## gupeiite (Fe3Si), Na(Fe) (next to 4 Fe and 4 Si), 1-in-24 replacement
r²SCAN-L results
remark: doubtful: it includes the strain energy of another functional's geometry
energy of substitution: 2.95 eV

## YSc4AlN6 (Pm, no. 6), V(Sc)⁰ (site 2 of 4), supercell size: 24 atoms
DD-RSH-CAM results
remark: doubtful: the moment doesn't fit the electron count, so bands are partly filled on this k-mesh
calculated largest E_g near the Fermi energy: 0.849 eV
calculated occupied-unoccupied gap: 0.000 eV
total spin magnetic moment of the cell: 1.5 μ_B
maximum site-projected spin moment: 0.482 μ_B

## (100) AlB2PAs2 surface (Imm2, no. 44), 7.0 Å thick film
HSE06 results
calculated E_g (direct): 1.321 eV

## Ti4NbGa3 (I4/mmm, no. 139)
PET-OMAD-S (machine-learned potential) results
volume per atom: 15.7 Å³/atom

## ordered LaTe0.75S0.25 (R-3m, no. 166), V(Te)⁰ (site 2 of 2), supercell size: 32 atoms, reference: pure elements
HSE06 results
remark: doubtful: it includes the strain energy of another functional's geometry
defect formation energy: 4.06 eV

## CuInAl4O8 (F-43m, no. 216), V(Cu)⁰, supercell size: 56 atoms, reference: pure elements
LDA results
remark: doubtful: it includes the strain energy of another functional's geometry
defect formation energy: 0.42 eV

## (110) TaPt surface (Cmcm, no. 63), 8.1 Å thick film
EAM (force field) results
γ_surf: 2.10 J/m2

## Ag12Sn2BiSb (I4/mmm, no. 139)
PET-OMAD-S (machine-learned potential) results
K_0: 91 GPa

## HfZrMo (I4mm)
r²SCAN results
mean density of states in a window of roughly ±0.2 eV centred on E_F: 1.400 states/eV per atom
mean Fermi velocity ⟨v_F⟩: 3.220 10⁵ m/s

## NaBaScSi2O7 (P21/m, no. 11), V(O)⁰ (site 4 of 5), supercell size: 24 atoms
HSE06 results
average outward displacement of the defect's nearest neighbors: -0.137 Å
displacement d_max of the most displaced host atom: 0.397 Å

## (11-20) BaRuPtO6 surface (P312, no. 149), 5.3 Å thick film
HSE06 results
remark: doubtful: it includes the strain energy of another functional's geometry
γ_surf: 0.59 J/m2

## NpAsS (P4/nmm, no. 129), S(As)⁰, supercell size: 24 atoms
HSE06 results
remark: doubtful
total spin magnetic moment of the cell: 30.59 μ_B

## CoAl3 (P42/mnm), (100) surface, 12.4 Å film
PBEsol results
vacuum work function: 4.26 eV

## (100) ordered Hg0.5Zn0.5Te surface (Pmn21, no. 31), 4.4 Å thick film
r²SCAN+rVV10 results
γ_surf: 0.28 J/m2

## Cu4ZnAl3 (Pmma), In substituting for Al (site 1 of 3), 1 in 12
HSE06 results
mean density of states in a window of roughly ±0.4 eV centred on E_F: 0.174 states/eV per atom

## TiFeP (P-62m, no. 189), S(P) (next to 3 Fe and 6 Ti), 1-in-9 replacement
r²SCAN+SOC results
mean density of states in a window of roughly ±0.4 eV centred on E_F: 0.652 states/eV per atom

## Y3AlN (Cmcm, no. 63)
LDA results
mean density of states in a window of roughly ±0.4 eV centred on E_F: 0.749 states/eV per atom

## TaIrSi (Pnma, no. 62), Ag(Ta), dopant: Ag, 12.5%
r²SCAN results
mean density of states in a window of roughly ±0.4 eV centred on E_F: 0.370 states/eV per atom

## Ir2Pt (Cmcm, no. 63)
HSE12s results
calculated band-gap energy: 0.00 eV

## ordered Hf0.75Zr0.25SeH2 (R3m, no. 160)
TASK results
remark: doubtful
CBM effective mass: 0.47 mₑ

## In2MnTeO8 (Cmmm, no. 65), Cd(In), 1-in-4 replacement
PBEsol results
total spin magnetic moment of the cell: 5 μ_B
maximum site-projected spin moment: 2.402 μ_B

## (0001) Ti2VMo2 surface (R-3m, no. 166), 18.0 Å thick film
r²SCAN results
γ_surf: 2.47 J/m2

## (11-20) RbCrSe2 surface (P-3m1, no. 164), 3.8 Å thick film
PBEsol results
γ_surf: 0.37 J/m2

## ordered Sn0.75Si0.25O2 (P2/m, no. 10)
r²SCAN results
ε(0): 29.4